Computed values

Crystal & Symmetry & Case & Theory & Computed smallest direct gap [eV] \\
\hline
tetragonal Mn2GeS4 & I-42m & - & LDA & 1.314 \\
In3AlN4 & P-43m & - & PBE0 & 2.204 \\
tetragonal Al4PAs2Sb & P-42m & - & r2SCAN0 & 2.056 \\
MgHgGe2As4 & I-4 & +2.4% uniaxial strain along [001], other dimensions held & r2SCAN & 0.220 \\
tetragonal Al2PAs & P-4m2 & at 8 GPa & HSE06 & 2.007 \\
monoclinic Hg2Cd4S3TeSe2 & Cm & -3.6% biaxial strain in the (001) plane, other dimensions held & HSE06 & 0.752 \\
triclinic In2Mg2Ag2TeSe5 & P1 & - & PBEsol+D3(BJ) & 0.191 \\
tetragonal AlAg2BO4 & I-4 & - & DD-r2SCANH+SOC & 3.778 \\
orthorhombic SiSSe & Ima2 & at 2 GPa & HSE06+D3 & 3.508 \\
ZrAuGa & F-43m & - & DD-PBE0 & 0.785 \\
ZrTi2Pt3Si3 & P3m1 & - & HSE06 & 2.214 \\
tetragonal BiBa2Cs2Sb & P-4m2 & - & HSE06 & 1.198 \\